First-principles data

Task: estimate the HSE06 result for Ni(i) diffusion in GaN (P63mc) (wurtzite, q=+2, unpaired electrons: 2).
Answer: migration barrier in the (0 0 1) plane 1.68 eV

Q: What does HSE06 give for the V(O) defect in La2YRhO6 (P21/c) (atomic position 4e: 0.15, 0.04, 0.26) (remark: further charges may be stable)?
A: The (1+/2+) level relative to the valence band maximum is 0.61 eV, the (1+/2+) level's depth below the conduction band minimum is 3.02 eV, the (0/1+) level relative to the valence band maximum is 1.33 eV and the (0/1+) level's depth below the conduction band minimum is 2.30 eV.